DFT results

monoclinic MgPb3Sn2Te6 (C2/m, No. 12) (at p = 4 GPa) was studied in DFT-HSE06, where its calculated E_gap equals 0.66 eV.
cubic Mo3Sb (Pm-3n, No. 223) was studied in DFT-HSE06, where its calculated E_gap equals 0.00 eV.
orthorhombic BaSrCaF6 (Imm2, No. 44) was studied in DFT (LDA), where its calculated E_gap equals 6.44 eV.
Within DFT-HSE06, Zr4RuCu (Cmmm) (+0.5% biaxial strain in the (100) plane) is found to have a calculated E_gap of 0.00 eV.